| formula | symmetry | method | volume [Å³ per atom] |
|---|---|---|---|
| GaVSe₃ | P2₁/m, monoclinic | r2SCAN+rVV10 | 23.1 |